Computed values

r2SCAN shifted to the HSE06 gap run on triclinic cerium zirconium oxide CeZr7O16 (P1, no. 1) finished: n(0) = 2.11, optical dielectric constant = 4.47, refractive index at 589 nm = 2.16, Δn (long-wavelength limit) = 0.075, birefringence at a wavelength of 589 nm = 0.081, Abbe number V_d = 33
r2SCAN+rVV10 shifted to the HSE06 gap run on monoclinic indium aluminum chloride InAl2Cl8 (C2/m, no. 12) finished: n(0) = 1.87, optical dielectric constant = 3.51, refractive index at 589 nm = 1.76, Δn (long-wavelength limit) = 0.185, birefringence at a wavelength of 589 nm = 0.083, lowest photon energy with direct absorption coefficient α_dir ≥ 1 μm⁻¹ = 1.21 eV
r2SCAN+rVV10 shifted to the HSE06 gap run on CH3O7PrS (P43) finished: n(0) = 1.66, optical dielectric constant = 2.75, refractive index at 589 nm = 1.67, Δn (long-wavelength limit) = 0.022, birefringence at a wavelength of 589 nm = 0.024, Abbe number V_d = 67
r2SCAN+rVV10 shifted to the HSE06 gap run on monoclinic C2H6NO4RbS2 (P21/c, no. 14) finished: n(0) = 1.59, optical dielectric constant = 2.52, refractive index at 589 nm = 1.60, Δn (long-wavelength limit) = 0.017, birefringence at a wavelength of 589 nm = 0.018, Abbe number V_d = 68
r2SCAN+U shifted to the HSE06 gap run on tetragonal indium vanadium fluoride In2VF4 (I4/mmm, no. 139) finished: n(0) = 2.05, optical dielectric constant = 4.20, refractive index at 589 nm = 2.18, Δn (long-wavelength limit) = 0.012, birefringence at a wavelength of 589 nm = 0.017, lowest photon energy with direct absorption coefficient α_dir ≥ 1 μm⁻¹ = 1.98 eV
r2SCAN+U shifted to the HSE06 gap run on monoclinic TlMnF4·H2O (C2/c, no. 15) finished: n(0) = 1.65, optical dielectric constant = 2.74, refractive index at 589 nm = 1.68, Δn (long-wavelength limit) = 0.058, birefringence at a wavelength of 589 nm = 0.061, Abbe number V_d = 40
r2SCAN shifted to the HSE06 gap run on orthorhombic lithium vanadium nitride LiVN2 (Pna21, no. 33) finished: n(0) = 2.84, optical dielectric constant = 8.07, refractive index at 589 nm = 3.24, Δn (long-wavelength limit) = 0.175, birefringence at a wavelength of 589 nm = 0.199, lowest photon energy with direct absorption coefficient α_dir ≥ 1 μm⁻¹ = 2.69 eV
r2SCAN+U shifted to the HSE06 gap run on trigonal rubidium calcium manganese fluoride Rb3CaMn2F9 (P-3m1, no. 164) finished: n(0) = 1.48, optical dielectric constant = 2.20, refractive index at 589 nm = 1.49, Δn (long-wavelength limit) = 0.000, birefringence at a wavelength of 589 nm = 0.000, Abbe number V_d = 85
r2SCAN shifted to the HSE06 gap run on TlGd(CO3)2 (C2/c) finished: n(0) = 1.77, optical dielectric constant = 3.14, refractive index at 589 nm = 1.79, Δn (long-wavelength limit) = 0.123, birefringence at a wavelength of 589 nm = 0.130, Abbe number V_d = 50
r2SCAN+rVV10 shifted to the HSE06 gap run on monoclinic C6H16Cl4MnN2 (P21/m, no. 11) finished: n(0) = 1.64, optical dielectric constant = 2.69, refractive index at 589 nm = 1.66, Δn (long-wavelength limit) = 0.016, birefringence at a wavelength of 589 nm = 0.017, Abbe number V_d = 60
r2SCAN+rVV10 shifted to the HSE06 gap run on monoclinic C6H6BClO2 (P21/c, no. 14) finished: n(0) = 1.73, optical dielectric constant = 2.99, refractive index at 589 nm = 1.77, Δn (long-wavelength limit) = 0.312, birefringence at a wavelength of 589 nm = 0.353, Abbe number V_d = 22
r2SCAN+U+rVV10 shifted to the HSE06 gap run on monoclinic potassium vanadium chloride K3VCl6 (P21/c, no. 14) finished: n(0) = 1.67, optical dielectric constant = 2.78, refractive index at 589 nm = 1.70, Δn (long-wavelength limit) = 0.005, birefringence at a wavelength of 589 nm = 0.006, Abbe number V_d = 31